rev-vdW-DF2 gives O2 adsorbed on the Ru (10-15) facet (remark: some starts fell apart, so it may be short-lived) a shortest O–Ru bond length between adsorbate and surface of 1.91 angstrom and a d(O–O) in the adsorbate of 1.45 angstrom.